First-principles data

HLE17 run on Sr3Cr2N8 [R-3m] finished: spin polarisation near the Fermi level = -100 %, largest spin moment on one atom = 1.315 μB
HISS run on tetragonal Sc₂Sr₂O₅ [P4/mmm, tetragonal], at the lattice parameters of Sr₂Lu₂O₅ finished: electron effective mass = 0.79 electron masses
r²SCAN run on YTa7O19 [P-6c2] finished: lattice constant a = 6.211 Å, lattice constant c = 19.91 Å, density = 8.289 g/cm³, mean distance to the nearest neighbour = 1.981 Å, shortest distance from Y to its first shell of neighbours = 2.388 Å, longest distance from Y to its first shell of neighbours = 2.613 Å
HSE run on tetragonal SnCuAu₂Te₄ [I4̄2m, tetragonal] finished: volume = 30 Å³ per atom
r²SCAN run on CuF2 [P42/mnm] (remark: not the ground state) finished: density = 5.043 g/cm³, mean distance to the nearest neighbour = 1.876 Å, lattice constant a = 4.514 Å, lattice constant c = 3.282 Å, mean distance from the Cu site to its 6 nearest neighbours = 2.028 Å; vs expt.: CuF2 (P21/c): density = 4.85 g/cm³
r2SCAN+rVV10 run on cubic SnCuAg₂ [Fm3̄m, cubic] finished: density of states within about 0.2 eV of the Fermi level = 0.219 states/eV per atom, mean Fermi velocity = 12.18 10⁵ m/s
GGA-PBEsol run on monoclinic ordered Sn₀.₅Ge₀.₅ [P2₁, monoclinic] finished: bulk modulus = 47 GPa
r²SCAN run on tetragonal CuGeBi₂ [I4̄2d, tetragonal] finished: theoretical band gap = 0.0 eV
r²SCAN run on Ni2AuIn [Pm-3m] finished: formation energy = -0.1 eV per atom
r²SCAN run on rhombohedral Ni₃PdSc₄ [R3̄m, rhombohedral], -3% isotropic strain within the (0001) plane finished: density of states within about 0.2 eV of the Fermi level = 0.642 states/eV per atom, energy relative to the unstrained cell = 18.46 meV/atom, mean in-plane stress, positive in tension = -5.974 GPa
SevenNet-0 (machine-learned potential) run on rhombohedral SnCdSe [R3m, rhombohedral] (remark: doubtful: it relaxed to a cell whose proportions differ from the given one's by over 8%) finished: lowest optical phonon at the zone centre (negative if imaginary) = 25.65 cm⁻¹
GGA-PBEsol run on hexagonal Ti₃Se₄ [P6₃/m, hexagonal] finished: formation energy = -1.3 eV per atom
HSE run on monoclinic In₂AlCu₃Ir₆ [C2/m, monoclinic] (remark: doubtful: it includes the strain energy of another functional's geometry) finished: formation energy = 0.0 eV per atom
GGA-PBEsol run on orthorhombic ordered GeS₀.₅Te₀.₅ [Pmc2₁, orthorhombic] finished: volume = 29 Å³ per atom
HSE run on tetragonal In₂Cu₂NiAuTi₂ [P4̄m2, tetragonal] finished: bulk modulus = 140 GPa
SCAN run on tetragonal Sn₂LaKO₆ [P4/mmm, tetragonal], uniaxial strain ε = -2.4% along [100] (remark: doubtful) finished: hole mass (harmonic mean over directions) = 2.547 m_e
HSE run on hexagonal GaCuHf [P6̄2m, hexagonal] finished: volume = 16 Å³ per atom
LDA+U run on tetragonal FeCs₂F₅ [P4/mmm, tetragonal], at the lattice parameters of Rb₂FeF₅ finished: largest spin moment on one atom = 4.260 μB
r²SCAN run on monoclinic Bi₂S₃O₁₀ [C2/c, monoclinic] (remark: doubtful) finished: hole mass (harmonic mean over directions) = 3.937 m_e
r²SCAN run on orthorhombic Pb₄Mn [Fmmm, orthorhombic], +1% isotropic strain within the (001) plane (remark: not the ground state) finished: largest spin moment on one atom = 3.955 μB, energy relative to the unstrained cell = 1.499 meV/atom, mean in-plane stress, positive in tension = 0.969 GPa
MS2 run on TaNb2CN2 [P3m1] (remark: doubtful: it includes the strain energy of another functional's geometry) finished: formation energy = -0.9 eV per atom
GGA-PBEsol run on RhPtAl2 [Fm-3m] finished: volume = 14 Å³ per atom
GGA-PBEsol run on tetragonal Ni₅Fe₄ [I4/m, tetragonal] finished: magnetic moment = 1.5 μB per atom
HSE run on monoclinic InScY₂Na₄S₈ [C2/m, monoclinic] finished: theoretical band gap = 2.2 eV
r²SCAN run on rhombohedral CuV₃Sc₂ [R3̄m, rhombohedral] finished: density = 5.267 g/cm³, mean distance to the nearest neighbour = 2.656 Å, lattice constant a = 4.955 Å, lattice constant c = 13.62 Å, mean distance from the Sc site to its 16 nearest neighbours = 3.060 Å
GGA-PBEsol run on monoclinic Sn₄CuCo₂Ni [C2/m, monoclinic] finished: elastic Debye temperature = 315.6 K
BEEF-vdW run on orthorhombic Zn₃Co₂Fe [Cmmm, orthorhombic] finished: magnetic moment = 0.8 μB per atom
WC run on A15 GaV₃ [Pm3̄n, cubic] finished: density of states within about 0.2 eV of the Fermi level = 1.817 states/eV per atom
PBEsol+DMFT run on tetragonal Fe₅B₂Si [I4/mcm, tetragonal], +2.4% strain along [100], no Poisson relaxation finished: largest lasting moment of a d shell in the paramagnet = 1.279 μB, largest instantaneous moment of a d shell = 2.090 μB, mass enhancement of the quasiparticles = 2.755
HSE06+D3(BJ) run on trigonal La₂CCl₂ [P3̄m1, trigonal] finished: theoretical band gap = 1.2 eV
r²SCAN run on cubic W₅Nb₃ [Im3̄m, cubic], (001)-plane biaxial strain: -3.6%, cell clamped out of plane finished: density of states within about 0.2 eV of the Fermi level = 0.421 states/eV per atom, energy relative to the unstrained cell = 89.08 meV/atom, mean in-plane stress, positive in tension = -26.02 GPa
HSE12 run on SnPb2STe2 [C2/m], Immm order finished: theoretical band gap = 0.8 eV